First-principles data

We ran GGA-PBE on orthorhombic ZrMoSiGe (Pmmm, #47) (remark: doubtful: it includes the strain energy of another functional's geometry) and found that its enthalpy of formation is -0.23 eV atom⁻¹.
We ran PET-OMat-S (machine-learned potential) on orthorhombic InBAsP (Pmm2, #25) and found that its enthalpy of formation is 0.13 eV atom⁻¹.
We ran SevenNet-l3i5 (machine-learned potential) on PbCdPF (P4/nmm) (remark: doubtful: it includes the strain energy of another functional's geometry) and found that its enthalpy of formation is -0.83 eV atom⁻¹.
We ran LDA on Cu2InGaO5 (P63/mmc) (remark: doubtful: it includes the strain energy of another functional's geometry) and found that its enthalpy of formation is -1.28 eV atom⁻¹.
We ran MACE-MPA-0 (machine-learned potential) on rhombohedral AgSbTe2 (R-3m, #166) and found that its enthalpy of formation is -0.12 eV atom⁻¹. In the lab, AgSbTe2 (Fm-3m) shows a formation enthalpy of -44.5 kJ/mol, or -0.115 eV/atom (298 K, EMF).
We ran GGA-PBEsol on orthorhombic W3Zr5Si6Ge2 (Pmm2, #25) and found that its enthalpy of formation is -0.33 eV atom⁻¹.
We ran RPBE on rhombohedral Sc2InAlO6 (R3, #146) and found that its enthalpy of formation is -2.82 eV atom⁻¹.
When trigonal MnCo8Ni (P3m1, #156) is calculated with GGA-PBEsol (remark: doubtful), the enthalpy of formation is 0.01 eV atom⁻¹.
We ran GGA-PBEsol on Ta2HfTiO8 (Immm) and found that its enthalpy of formation is -3.04 eV atom⁻¹.
We ran PET-OMAD-S (machine-learned potential) on trigonal AuCu2Cl3 (P3m1, #156) and found that its enthalpy of formation is -0.21 eV atom⁻¹.
We ran LDA on tetragonal SnGeSeTe (P4/mmm, #123) and found that its enthalpy of formation is -0.18 eV atom⁻¹.
When HfPt2Se6 (P-3m1) is calculated with rSCAN (remark: doubtful: it includes the strain energy of another functional's geometry), the enthalpy of formation is -0.79 eV atom⁻¹.